Calculated properties

GGA-PBEsol run on Ga1 N6 Sc4 Y1 [Cm], keeping the YSc4InN6 lattice (remark: doubtful: the gap is so narrow that the bands may be inverted) finished: m_e* = 0.23 mₑ
PET-MAD-S 1.6 (machine-learned potential) run on Ge2PbC3, sheet, +4.8% biaxial strain in its plane finished: energy relative to the unstrained structure = 58.82 meV atom⁻¹, mean normal membrane stress (tension positive) = 13.63 N/m
GGA-PBE run on Ga3 Mn1 Y1 [P4/mmm] finished: E_f = -0.40 eV atom⁻¹
PBEsol0 run on Ge2 S1 Se3 Sn2 [Pm] finished: theoretical bandgap = 1.67 eV
HSE run on Ba2 O6 Ru1 Ta1 [Fm-3m] finished: theoretical bandgap = 0.00 eV
optB88-vdW run on As2 Mn1 Ni1 Sr1 [I-4m2] finished: theoretical bandgap = 0.00 eV
PET-OMAD-S (machine-learned potential) run on Cd2Zn6S7Se [P3m1] finished: stiffness matrix element C44 = 22.18 GPa, Poisson's ratio ν_H in the Hill approximation = 0.327, polycrystalline longitudinal sound velocity = 4.789 km s⁻¹, v_t (polycrystal) = 2.427 km s⁻¹, Debye temperature from elastic constants = 293.9 K
GGA-PBEsol run on Ba1 O6 Sn1 Sr1 Zr1 [F-43m] finished: m_e* = 0.38 mₑ
HSE06@PBE run on Cd1 Mg1 O3 Zn1 [Cm], biaxial ε_∥ = +1.5%, (001) plane finished: theoretical smallest direct gap = 2.302 eV
GGA-PBE run on BaSrHf2O6 [P4/mmm] finished: mean atomic volume = 14.5 A^3/atom
GGA-PBEsol run on Al1 Ga5 N6 [R3] finished: m_e* = 0.20 mₑ
MACE-MPA-0 (machine-learned potential) run on Cu4In3Sn [Pmm2] finished: E_f = 0.03 eV atom⁻¹
DFT-LDA run on Nb1 S4 W1 [P-6m2], biaxial ε_∥ = -0.5%, (0001) plane finished: mean atomic volume = 17.4 A^3/atom
PBE+U run on cubic mercuric fluoride, keeping the CdF2 lattice finished: theoretical smallest direct gap = 0.931 eV
GGA-PBEsol run on ilmenite TiFeO3 finished: electronic density of states near the Fermi level (within about 0.2 eV) = 0.442 states/eV per atom, spin polarisation near the Fermi level = -100 %, maximum spin magnetic moment on a single atom = 3.568 Bohr magnetons; vs lab value: ordered moment = 4 μB (for Fe, approximate, neutron diffraction)
rev-vdW-DF2 run on H6 Mg1 Pb2 [I4/mmm] (remark: doubtful: it relaxed to a cell whose proportions differ from the given one's by over 8%) finished: mean atomic volume = 12.6 A^3/atom
Stillinger-Weber (force field) run on Se1 Te2 Zn3 [I-4m2] finished: mean atomic volume = 26.5 A^3/atom
rev-vdW-DF2 run on Ge1 S4 Sb2 [R3m], biaxial ε_∥ = -1.6%, (0001) plane finished: lattice parameter a = 3.802 Å, unit-cell edge length c = 38.41 Å, density = 4.603 g cm⁻³, nearest-neighbor distance averaged over all atoms = 2.647 Å, min. S–1NN distance = 2.508 Å, first-shell S bond distance (max.) = 2.901 Å
GGA-PBEsol run on Al1 Ga4 In1 N6 [Cm], biaxial ε_∥ = +2%, (010) plane finished: mean atomic volume = 12.2 A^3/atom
GGA-PBE run on Ta2NbN3 [P-6m2] (remark: doubtful: it includes the strain energy of another functional's geometry) finished: configurational energy (P63/mmc ordering taken as zero) = 2.265 meV atom⁻¹
revPBE run on nickel oxide [P42/mmc], keeping the PdO lattice finished: net magnetic moment μ = 0.17 Bohr magnetons per atom
GGA-PBEsol run on CrTaS4 [Cmmm] finished: mean atomic volume = 18.4 A^3/atom
LDA (VWN) run on CuPt-ordered Ga0.5Al0.5As [R3m], ε_[1-100] = +3%, uniaxial finished: theoretical smallest direct gap = 0.203 eV
SevenNet-0+D3(BJ) (machine-learned potential) run on Cs2AgScCl6 [P4/mmm], +0.75% biaxial strain in the (001) plane finished: mean atomic volume = 29.4 A^3/atom